Simulation summary

amorphous In-Zn oxide (In:Zn = 5:1), O atom (bonded to 4 In; 2.63 Å from the defect) at an O vacancy holding one H (charge -1; as H on metal; the missing O was bonded to 3 In; nearest metals In at 1.8 Å, In at 2.1 Å, In at 2.4 Å, In at 3.4 Å and In at 3.6 Å) | LAK on r2SCAN geometries (remark: such values missed their lab check; a learned potential made the glass; it may ionize in a larger cell; metals trap two of the electrons, and in HSE06 such forms are almost never as stable as charge +1) | quadrupole coupling C_Q of ¹⁷O: 2.47 MHz
orthorhombic (Pca2_1) Hf0.5Zr0.5O2(001) ferroelectric capacitor with Mo(110) electrodes at zero bias, N = 8 cation planes, ordered solid solution, bcc Mo coherently strained to the film, abrupt single-domain slab, P measured from cubic Fm-3m fluorite, one monolayer of Ta in place of the top electrode's first plane, polarized away from the top interface | r2SCAN+rVV10 (remark: the same calculation in HSE06 missed its lab check) | electron barrier (interface that the polarization points away from): 1.30 eV | electron barrier (interface that the polarization points toward): 1.49 eV | hole barrier (interface that the polarization points away from): 3.32 eV | hole barrier (interface that the polarization points toward): 3.13 eV
monoclinic ZrO2 (P21/c), Ta on Zr's site next to Y on Zr's site, charge -1, spin 1/2, about C1 symmetry, nucleus: Ta with 7 O at 2.01 to 2.24 Å, part of the defect and with the most spin | PBEsol on HSE06 geometries (remark: transition-metal guests' couplings missed their lab check; much of the isotropic part may be the PAW potential's error; the PAW potential made test molecules' isotropic parts too large; the orbital term is left out, and may be large; the isotropic part lacks core polarization) | isotropic ¹⁸¹Ta hyperfine coupling a: -223 MHz
amorphous Si2N2O terminated with 1.7 NH2, 3.4 OH and 3.4 NH groups per nm², etch step (*O)Si(OH)3 + H2O(g) → *OH + Si(OH)4(g) (H2O breaking the last Si-O back bond, with a neighbouring group of the surface as the proton's relay; once the site has reacted with 2 H2O), initial d(Si-O) = 1.62, 1.63, 1.63, 1.68 Å at the reacting Si, 1.68 Å bond broken, cell area 1.18 nm² | r2SCAN+rVV10 (remark: one patch of a glass that a learned potential made; one site of one small amorphous model; the saddle covers only a later part of the step; the surface is metastable, as it has a lower form) | zero-point correction to the activation barrier (from the adsorbed state): -0.09 eV | zero-point correction to the transition-state energy (relative to the separated reactants): 0.00 eV
SiHBr3 adsorbed on Si-terminated Mo5Si3(110) | optB88-vdW//rev-vdW-DF2 (remark: the same calculation in rev-vdW-DF2 missed its lab check on binding energies) | harmonic free energy of adsorption at 10 Pa (200 °C): 0.63 eV | harmonic free energy of adsorption at 10 Pa (300 °C): 0.88 eV | harmonic free energy of adsorption at 10 Pa (400 °C): 1.13 eV
alpha-germanium selenide (Pnma, no. 62), interstitial lithium | DD-RSH-CAM | distance from the Li atom to its nearest neighbour, Se (charge +1): 2.44 Å
free-standing (001) slab of monoclinic (P21/c) HfO2 with 6 cation layers, (2×1) slab cell, clean, 1 Ta-for-Hf and 1 N-for-O substitutions per 53 Å² surface unit cell, dopants at the slab centre | r2SCAN+rVV10 (remark: not checked against measurements) | mean effective coordination number of Ta: 6.0 | mean bond length of Ta: 2.044 Å | mean Bader charge of Ta: 2.87 e | mean number of cations bound to N: 4 | mean bond length of N: 2.160 Å | mean Bader charge of N: -1.63 e
wurtzite AlN (P63mc), Sc on Al's site next to Zr on Al's site, charge +1, atom: Sc with 5 N at 2.02 to 2.80 Å, part of the defect | HSE06 ΔSCF on r2SCAN geometries (remark: such values missed their lab check, which had only other elements) | core-level Sc 2p binding-energy shift (relative to Sc on Al's site at charge 0): 0.51 eV
m-hafnium oxide, lutetium-on-hafnium substitution, charge 0, spin 1/2, about C1 symmetry, nucleus: O with 3 Hf at 2.04 to 2.16 Å, 2.71 Å from the atom with the most spin | PBEsol on HSE06 geometries (remark: a lower, rearranged state exists) | isotropic ¹⁷O hyperfine coupling a: -6.07 MHz | axial ¹⁷O hyperfine coupling b (A∥ = a + 2b): -14.5 MHz | quadrupole coupling eQVzz/h of ¹⁷O: -1.42 MHz | net spin on the atom (in its Voronoi cell): 0.093 electrons
Si-Si bond cleavage in SiF3-SiH(SiH3)2 (a cluster model of silicon) by HF2⁻ in aqueous solution, 3 additional explicit water molecules, 1 M etchant, associative mechanism | r2SCAN-D4/SMD//B3LYP-D4 (remark: this method missed its lab check; the change with temperature is unreliable) | log10 of the Eyring rate per bond in s⁻¹ (80 °C, 1 mol/L of etchant): 6.7
amorphous Ga-Zn oxide (Ga:Zn = 1:1), Zn atom (bonded to 4 O; 3.43 Å from the defect) at an O vacancy holding one H (charge +1; as H on metal; the missing O was bonded to 2 Ga and 1 Zn; nearest metals Ga at 1.8 Å, Ga at 1.9 Å, Zn at 2.6 Å, Zn at 2.9 Å and Ga at 3.3 Å) | HSE06 on r2SCAN geometries (remark: such values missed their lab check; a learned potential made the glass) | quadrupole coupling C_Q of ⁶⁷Zn: -30.2 MHz
hexagonal La2O3 (P-3m1), Y on La's site next to Y on La's site, charge -1, spin 1/2, about C1 symmetry, nucleus: La with 7 O at 2.36 to 2.89 Å, 3.73 Å from the atom with the most spin | hybrid DFT (HSE06) (remark: the defect's images may have set the spin's place; the isotropic part lacks core polarization) | principal ¹³⁹La hyperfine value (smallest in size): -9.17 MHz | principal ¹³⁹La hyperfine value (middle in size): -17.7 MHz | principal ¹³⁹La hyperfine value (largest in size): -19.5 MHz